DFT results

## Zr2Si (I4/mcm), 0.2 at.% excess Si
RPBE + transition-state theory with r2SCAN vibrations results
remark: the same calculation in r2SCAN missed its lab check on diffusion in compounds; a lower path may exist
Arrhenius activation energy at 300 °C of the net-transport (not tracer) diffusivity of whole formula units (in the basal plane): 4.30 eV
log10 of the net-transport (not tracer) diffusivity of whole formula units in cm²/s at 100 °C (in the basal plane): -59.0
log10 of the net-transport (not tracer) diffusivity of whole formula units in cm²/s at 300 °C (in the basal plane): -38.8
log10 of the net-transport (not tracer) diffusivity of whole formula units in cm²/s at 400 °C (in the basal plane): -33.2

## titanium (P6_3/mmc, hexagonal), copper on a titanium site at an I2-type (0001) stacking fault
DFT-r2SCAN results
remark: this method probably overstates the magnetism
distance from Cu to its nearest atom (on the site nearest the fault plane): 2.862 Å
distance from Cu to its nearest atom (far from the fault): 2.82 Å
relaxation volume (far from the fault): -6.4 Å³

## interstitial Sr in OSG (SiCOH) (a quarter of bridging linkages CH2), charge +1, mean over cells' lowest sites
DFT-r2SCAN results
remark: this method missed its lab check; the glass is a bond-switching model
distance from Sr to its nearest atom: 2.56 Å

## gaseous hafnium tetrabromide (HfBr4), Hf atom (bonded to 4 Br), isolated molecule
r2SCAN ΔSCF on r2SCAN+rVV10 geometries results
remark: its lab check passed, but lacked some of these elements; its calibration, in a metal, may not carry over; less sure for a transition metal in a compound
core-level Hf 4f7/2 binding energy (from the vacuum level, calibrated to one measured line): 23.88 eV

## gas-phase unimolecular decomposition of the IrFCl cation to IrCl + F⁺
ωB97M-V//ωB97X-D3(BJ) results
remark: not checked against measurements
dissociation energy at 0 K: 11.77 eV

## bare RuAl(110), C atom (bonded to 2 C and N) of intact adsorbed aniline, coverage 1.00 per nm²
RPBE ΔSCF on r2SCAN+rVV10 geometries results
remark: not checked against measurements
core-level C 1s binding-energy shift (relative to C bonded to N and 2 C in gaseous aniline, after adding the adsorbate-free surface's work function): -1.35 eV

## amorphous InGaZnO4 with a low mass density of 4.75 g cm⁻³, O atom (bonded to 2 In and 2 Zn; 2.95 Å from the defect) at an O vacancy holding one H (charge -1; as H on metal; the missing O was bonded to 3 In; nearest metals In at 2.0 Å, In at 2.2 Å, In at 2.3 Å, Ga at 3.2 Å and Zn at 3.6 Å)
DFT-r2SCAN results
remark: not checked against measurements; a learned potential made the glass; it may ionize in a larger cell; metals trap two of the electrons, and in HSE06 such forms are almost never as stable as charge +1; without the cell's charged background, about 0.2 eV higher per unit of positive charge; with the core hole its sign may differ
initial-state O 1s binding-energy shift (relative to its element's mean in the defect-free film): -0.12 eV
initial-state O 1s binding-energy shift (relative to the same atom without the defect): -0.01 eV

## bare TiN(100) surface, reaction [C2H6N]* + MoCp2H2 → H* + [C2H6N]MoH(C5H5)2 (MoCp2H2 = bis(cyclopentadienyl)dihydridomolybdenum) at a full inhibitor layer of bis(dimethylamino)dimethylsilane (bound by SiMe2(NMe2)2 → SiC4H12N* + C2H6N*; 1.1 per nm²), 1.78 nm² cell
rev-vdW-DF2//r2SCAN+rVV10 results
remark: not checked against measurements
reaction energy (from the separated reactants to the separated products): 1.30 eV